Computed values

Compound & System & Theory & Remark & Result \\
\hline
ZnO (P63mc) at a doping level of 1.2×10²¹ cm⁻³ (2.78% substitution of Zn by Zr) & periodic array of neutral dopants, at the undoped r2SCAN lattice, no spin-orbit coupling & HSE06 on r2SCAN geometries & this method missed its lab check & E$_F$ − E$_V$ 3.986 eV; absorption-edge blueshift 1.696 eV; conduction-electron optical mass m$_{opt}$ 0.523 m_e; unscreened plasma energy ħω_p 2.49 eV \\
InGaZnO$_4$:Ti (R3m, 25% substitution on the Ga site, [Ti] = 3.1×10²¹ cm⁻³) & crystal with Ga and Zn in separate layers, periodic array of neutral dopants, at the undoped r2SCAN lattice, no spin-orbit coupling & TASK on r2SCAN geometries & the same calculation in HSE06 missed its lab check; the band is ill-defined, so it's taken as rigid; dopant states pin the Fermi level, so the carrier count is an estimate & E$_F$ − E$_V$ 4.098 eV; absorption-edge blueshift 1.431 eV \\
ZnO (P63mc) with Mo on 2.08% of the Zn sites (8.8×10²⁰ cm⁻³) & periodic array of neutral dopants, at the undoped r2SCAN lattice, no spin-orbit coupling & DFT (r2SCAN) & the same calculation in HSE06 missed its lab check; the Fermi level is uncertain & E$_F$ − E$_V$ 2.645 eV; absorption-edge blueshift 1.587 eV \\
Sb-substituted SiGe (F-43m, 0.926% Sb occupancy on the Si site, 2.2×10²⁰ cm⁻³) & ordered alloy, periodic array of neutral dopants, at the undoped r2SCAN lattice, no spin-orbit coupling & LAK on r2SCAN geometries & the same calculation in HSE06 missed its lab check & E$_F$ − E$_V$ 1.203 eV; conduction-electron optical mass m$_{opt}$ 0.319 m_e; unscreened plasma energy ħω_p 0.969 eV \\
ZnO (P63mc) at a doping level of 1.2×10²¹ cm⁻³ (2.78% substitution of Zn by Si) & periodic array of neutral dopants, at the undoped r2SCAN lattice, no spin-orbit coupling & TASK on r2SCAN geometries & the same calculation in HSE06 missed its lab check & E$_F$ − E$_V$ 3.496 eV; absorption-edge blueshift 1.648 eV; conduction-electron optical mass m$_{opt}$ 0.549 m_e; unscreened plasma energy ħω_p 2.43 eV \\
Si-doped GaN (P63mc, 1.39% of Ga sites substituted, 6.1×10²⁰ cm⁻³) & periodic array of neutral dopants, at the undoped r2SCAN lattice, no spin-orbit coupling & LAK on r2SCAN geometries & the same calculation in HSE06 missed its lab check & E$_F$ − E$_V$ 3.619 eV; absorption-edge blueshift 1.041 eV; conduction-electron optical mass m$_{opt}$ 0.374 m_e; unscreened plasma energy ħω_p 1.50 eV \\
Bi-doped Si (Fd-3m, 3.9×10²⁰ cm⁻³, 0.781 at.% substitutional Bi) & periodic array of neutral dopants, at the undoped r2SCAN lattice, no spin-orbit coupling & LAK on r2SCAN geometries & the same calculation in HSE06 missed its lab check & E$_F$ − E$_V$ 1.245 eV; conduction-electron optical mass m$_{opt}$ 0.347 m_e; unscreened plasma energy ħω_p 1.24 eV \\
InGaZnO4 (R3m) with H on 2.78% of the O sites (1.4×10²¹ cm⁻³) & crystal with Ga and Zn in separate layers, periodic array of neutral dopants, site beside 1 Ga and 3 Zn, at the undoped r2SCAN lattice, site symmetry m, no spin-orbit coupling & DFT (r2SCAN) & the same calculation in HSE06 missed its lab check & E$_F$ − E$_V$ 3.167 eV; absorption-edge blueshift 1.431 eV; conduction-electron optical mass m$_{opt}$ 0.519 m_e; unscreened plasma energy ħω_p 1.90 eV \\
Ge (Fd-3m) with Sb on 1.56% of the Ge sites (6.8×10²⁰ cm⁻³) & periodic array of neutral dopants, at the undoped r2SCAN lattice, no spin-orbit coupling, conduction band edge taken at L & HSE06 on r2SCAN geometries & this method missed its lab check; the sampled k-points may miss some valleys & E$_F$ − E$_V$ 1.117 eV; absorption-edge blueshift 0.443 eV; conduction-electron optical mass m$_{opt}$ 0.166 m_e; unscreened plasma energy ħω_p 2.38 eV \\
P-doped Ge (Fd-3m, 8.1×10²⁰ cm⁻³, 1.85 at.% substitutional P) & periodic array of neutral dopants, at the undoped r2SCAN lattice, no spin-orbit coupling, conduction band edge taken at L & HSE06 on r2SCAN geometries & this method missed its lab check; the Fermi level is uncertain; the sampled k-points may miss some valleys & E$_F$ − E$_V$ 1.124 eV; absorption-edge blueshift 0.446 eV \\
7.6×10²⁰ cm⁻³ Sb-doped SiC (polytype 3C, F-43m, Si-site dopant fraction 1.56%) & periodic array of neutral dopants, at the undoped r2SCAN lattice, no spin-orbit coupling & HSE06 on r2SCAN geometries & this method missed its lab check & E$_F$ − E$_V$ 2.612 eV; conduction-electron optical mass m$_{opt}$ 0.334 m_e; unscreened plasma energy ħω_p 1.77 eV \\
Si3Ge (P-4m2) with P on 2.08% of the Ge sites (2.5×10²⁰ cm⁻³) & ordered alloy, periodic array of neutral dopants, at the undoped r2SCAN lattice, no spin-orbit coupling & LAK on r2SCAN geometries & the same calculation in HSE06 missed its lab check; the sampled k-points may miss some valleys & E$_F$ − E$_V$ 1.126 eV; conduction-electron optical mass m$_{opt}$ 0.458 m_e; unscreened plasma energy ħω_p 0.869 eV \\